Calculated properties

HSE06 run on m-HfO2, Sr_Hf-V_O complex, in its lowest form at each charge (remark: not checked against measurements) finished: relaxation volume (charge 0) = 8.5 Å³, slope of the formation energy with tensile biaxial strain in the (001) plane (charge 0) = -161 meV/%, slope of the formation energy with tensile strain under uniaxial stress along [100] (charge 0) = -42 meV/%